Simulation summary

Formula & Symmetry & Case & Theory & Remark & Result & experiment \\
\hline
SnO$_2$ & - & Sb$_{\mathrm{Sn}}$ center in a sheet, 1 in every 12 substituted & r²SCAN+D3(BJ) & doubtful & net spin moment of the cell 0.500 μB; largest spin moment on one atom 0.094 μB & - \\
VW$_4$Si$_3$(101) & I4/mcm & 10.7 Å thick & r²SCAN+SOC & - & density of states within about 0.2 eV of the Fermi level 0.685 states/eV per atom & - \\
MgLaCu$_2$Ga$_2$ & C2/m & neutral He$_{\mathrm{i}}$ center, supercell size: 24 atoms, reference: pure elements & DFT-r2SCAN & - & formation energy 1.16 eV & - \\
Hf$_4$RhAu & P4/mmm & neutral V$_{\mathrm{Rh}}$ center, supercell size: 24 atoms & DFT-PBEsol & - & density of states within about 0.4 eV of the Fermi level 0.622 states/eV per atom & - \\
Zr$_3$NbPd$_2$(101) & P4/mmm & 12.7 Å thick & DFT (LDA) & - & work function 3.61 eV & - \\
pseudo-hollandite TlCr$_5$S$_8$ & - & neutral V$_{\mathrm{S}}$ center (site 1 of 4), supercell size: 28 atoms, reference: pure elements & r²SCAN+rVV10 & not the ground state; doubtful: it includes the strain energy of another functional's geometry & formation energy 3.48 eV & - \\
BaAg$_2$Sn$_3$ & P6/mmm & - & DFT-HSE06 & - & density of states within about 0.4 eV of the Fermi level 0.340 states/eV per atom & - \\
InBi & P4/nmm & Ge$_{\mathrm{In}}$ center, 1 in every 16 substituted & DFT-PBEsol & - & lattice constant a 4.909 Å; lattice constant c 4.827 Å; mean distance from the doped site to its 12 nearest neighbours 3.423 Å; change in volume per atom -0.632 % & - \\
AmCl$_3$ & P6$_3$/m & - & DFT-PBEsol & - & lattice constant a 7.332 Å; lattice constant c 4.119 Å; density 6.052 g/cm³; mean distance to the nearest neighbour 2.827 Å; shortest distance between two atoms 2.827 Å & a = 7.38, c = 4.25 Å (hexagonal), density = 5.78 g/cm³ \\
HfMoAs & P$\bar{6}$2m & - & SOGGA & doubtful: it includes the strain energy of another functional's geometry & formation energy -0.76 eV per atom & - \\
WMn$_2$Si & Fm$\bar{3}$m & Mo$_{\mathrm{W}}$ center, 1 in every 8 substituted & DFT-r2SCAN & - & substitution energy 0.03 eV & - \\
wurtzite-derived MnGeN$_2$ & - & - & DFT (LDA) & - & largest spin moment on one atom 4.425 μB & ordered moment = 3.5 μB (for Mn, 298 K) \\
SnGe6Si & R3 & - & DFT-r2SCAN & - & lattice constant a 10.06 Å; lattice constant c 5.917 Å & - \\
TiSbTe & C2/m & - & DFT-PBEsol & doubtful: the average over energy may be far from the value at the Fermi level itself, and can even change the other way & density of states within about 0.4 eV of the Fermi level 0.287 states/eV per atom & - \\
Ca2ZnGa3Al4 & P-4m2 & neutral Ga interstitial, 30-atom cell & DFT-PBEsol & - & density of states within about 0.4 eV of the Fermi level 0.309 states/eV per atom & - \\
RbReO$_4$(001) & I4$_1$/a & 6.5 Å thick & DFT-r2SCAN & - & calculated band gap 4.80 eV & - \\
Y2HfRh2 & P4/mbm & (100) surface, 6.9 Å film & DFT-PBEsol & - & work function 3.41 eV & - \\
rocksaline MgMoN$_2$ & - & Gd$_{\mathrm{Mo}}$ center, 1 in every 8 substituted & PBEsol+SOC & doubtful & net spin moment of the cell 7.085 μB; largest spin moment on one atom 6.665 μB; largest orbital moment on one atom, in size 0.007 μB & - \\
A15 Nb3Si & Pm-3n & Ga substituting for Si, 1 in 8 & OFR2 & - & density of states within about 0.4 eV of the Fermi level 1.069 states/eV per atom & - \\
Hf2IrSi2 & - & (100) film, about 8 Å thick (on the ordered crystal's own axes), with Co for the outermost Ir & DFT-r2SCAN & doubtful & work function 4.18 eV & - \\
Mo$_9$Pt$_2$Ag & P2/m & Nb$_{\mathrm{Mo}}$ center (site 2 of 4), 1 in every 18 substituted & HISS & - & density of states within about 0.4 eV of the Fermi level 0.571 states/eV per atom & - \\
Pd$_{13}$Ag$_3$ & Amm2 & neutral V$_{\mathrm{Pd}}$ center (site 4 of 7), palladium-rich, 32 atoms/cell & r²SCAN+SOC & doubtful: it includes the strain energy of another functional's geometry & formation energy 1.22 eV & - \\
Ti$_4$VN$_4$(001) & I4/m & 8.4 Å thick & vdW-DF-C09 & - & work function 2.91 eV & - \\
MnRhP & P31m & Ru$_{\mathrm{Rh}}$ center, 1 in every 9 substituted & mBEEF & - & density of states within about 0.4 eV of the Fermi level 0.422 states/eV per atom; spin polarisation near the Fermi level -49.03 %; net spin moment of the cell 29.64 μB; largest spin moment on one atom 3.626 μB & - \\
Sr$_2$PtZn$_7$ & P$\bar{4}$m2 & - & DFT-PBEsol & - & density of states within about 0.4 eV of the Fermi level 0.457 states/eV per atom & - \\
CuC$_3$NH$_4$I & - & neutral N$_{\mathrm{C}}$ center (next to 1 H) in a sheet, supercell size: 40 atoms & DFT-r2SCAN & doubtful: a label or description may not fit the structure that was computed & mean outward shift of the defect site's first shell of neighbours -0.127 Å & - \\
Au$_4$Cu$_2$Zn$_3$ & C2/m & - & DFT-HSE06 & - & formation energy -0.18 eV per atom & - \\
Ba$_2$Rh & P4$_2$/mnm & - & vdW-DF2 & - & density of states within about 0.4 eV of the Fermi level 0.830 states/eV per atom & - \\
MnCr$_2$O$_8$ & P$\bar{3}$ & two-dimensional crystal, 1 monolayer & rVV10 & - & electron affinity 7.32 eV & - \\
Cs$_2$AgCl & Cmcm & - & DFT-PBEsol & without LO-TO splitting & highest zone-center phonon 136 cm⁻¹ & - \\
Ir$_5$Rh$_4$Co(101) & P4/mmm & 10.6 Å thick & DFT-PBEsol & - & density of states within about 0.2 eV of the Fermi level 1.304 states/eV per atom; spin polarisation near the Fermi level -2.25 %; largest spin moment on one atom 1.423 μB & - \\
BaPtZn3 & I4mm & In substituting for Zn (5-fold site), 1 in 15 & r²SCAN+SOC & - & density of states within about 0.4 eV of the Fermi level 0.492 states/eV per atom & - \\